We ran rev-vdW-DF2 on an ordered monolayer of the phosphonic acid C7H9O3P (R-PO(OH)2 → RPO3H* + H*, R = benzyl, H* on a surface anion) on pristine (110) surface of rutile TiO2 (remark: not checked against measurements; sensitive to the slab's thickness; a small difference, which magnifies errors; at one density or more, protons moved, so the layer isn't quite the equation's product) and found that its ΔE per added molecule (2.61 → 3.49 molecules/nm², ΔE < 0 favorable) is -2.0 eV. When an ordered monolayer of the sulfonic acid C18H38O3S (R-SO3H → RSO3* + ½ H2, R = octadecyl) on bare Pt(111) surface is calculated with BEEF-vdW on rev-vdW-DF2 geometries (remark: not checked against measurements; a small difference, which magnifies errors; at one density or more, includes a rearrangement of the surface), the ΔE per added molecule (3.75 → 4.28 molecules/nm², ΔE < 0 favorable) is -0.7 eV and the ΔE per added molecule (4.28 → 5.00 molecules/nm², ΔE < 0 favorable) is 1.5 eV. We ran BEEF-vdW on rev-vdW-DF2 geometries on an ordered monolayer of the thiol C6H6S (R-SH → RS* + ½ H2, R = phenyl) on bare WC(0001), ending in W (remark: not checked against measurements; a small difference, which magnifies errors; at one density or more, a ring has leant over, and binds through its carbons) and found that its ΔE per added molecule (3.42 → 3.90 molecules/nm², ΔE < 0 favorable) is -4.5 eV and its ΔE per added molecule (3.90 → 4.55 molecules/nm², ΔE < 0 favorable) is -2.6 eV. When an ordered monolayer of the alkyne C10H18 (R-C≡CH → RCC* + ½ H2, R = octyl) on bare Al(111) surface is calculated with optB88-vdW on rev-vdW-DF2 geometries (remark: not checked against measurements; a thicker slab binds a little more weakly; a small difference, which magnifies errors), the ΔE per added molecule (3.63 → 4.15 molecules/nm², ΔE < 0 favorable) is -1.5 eV and the ΔE per added molecule (4.15 → 4.84 molecules/nm², ΔE < 0 favorable) is -1.3 eV. When an ordered monolayer of the phosphonic acid C6H7O3P (R-PO(OH)2 → RPO3H* + H*, R = phenyl, H* on a surface anion) on bare RuO2(110) is calculated with optB88-vdW on rev-vdW-DF2 geometries (remark: not checked against measurements; r2SCAN+rVV10's magnetism here may be an artefact; a small difference, which magnifies errors; at one density or more, without spin, though the layer may be magnetic), the ΔE per added molecule (2.55 → 3.40 molecules/nm², ΔE < 0 favorable) is -2.3 eV. We ran r²SCAN+rVV10 on rev-vdW-DF2 geometries on an ordered monolayer of the phosphonic acid C4H11O3P (R-PO(OH)2 → RPO3H* + ½ H2, R = butyl) on pristine NiAl(110) (remark: not checked against measurements; a small difference, which magnifies errors) and found that its ΔE per added molecule (3.46 → 4.33 molecules/nm², ΔE < 0 favorable) is -2.9 eV. When an ordered monolayer of the carboxylic acid C13H26O2 (R-COOH → RCOO* + ½ H2, R = dodecyl) on bare Ti(0001) surface is calculated with BEEF-vdW on rev-vdW-DF2 geometries (remark: not checked against measurements; r2SCAN+rVV10's magnetism here may be an artefact; a small difference, which magnifies errors; at one density or more, a carboxylate has bent over, and binds through its carbon too; at one density or more, without spin, though the layer may be magnetic), the ΔE per added molecule (3.85 → 4.49 molecules/nm², ΔE < 0 favorable) is -4.2 eV and the ΔE per added molecule (4.49 → 5.39 molecules/nm², ΔE < 0 favorable) is -1.7 eV. When an ordered monolayer of the amine C6H7N (R-NH2 → RNH2*, R = phenyl) on bare Re(0001) surface is calculated with optB88-vdW on rev-vdW-DF2 geometries (remark: not checked against measurements; a small difference, which magnifies errors; at one density or more, not every molecule is bonded to the surface), the ΔE per added molecule (4.36 → 5.08 molecules/nm², ΔE < 0 favorable) is -0.1 eV.